Computed values

According to DFT (r2SCAN), Al3BS6 (space group P21/c, monoclinic) has a bulk modulus B of 32 GPa.
At the DFT (r2SCAN) level, Ag2AsS3 (space group Cm, monoclinic) shows a bulk modulus B of 47 GPa.
According to DFT (r2SCAN), CaP2S4Y5 (space group P-3m1, trigonal) has a bulk modulus B of 87 GPa.
At the r²SCAN+rVV10 level, K2OsO4 (space group Pbam) shows a bulk modulus B of 68 GPa.
At the r²SCAN+U level, Hf3O16V4 (space group P-1, triclinic) (no spin) shows a bulk modulus B of 108 GPa.
According to DFT (r2SCAN), AlGaTb (space group P-6m2, hexagonal) has a bulk modulus B of 78 GPa.
According to DFT (r2SCAN), BaSO3 (space group R3m) has a bulk modulus B of 42 GPa.
At the DFT-PBEsol level, BaLa2S5Zn (space group I4/mcm, tetragonal) shows a bulk modulus B of 64 GPa.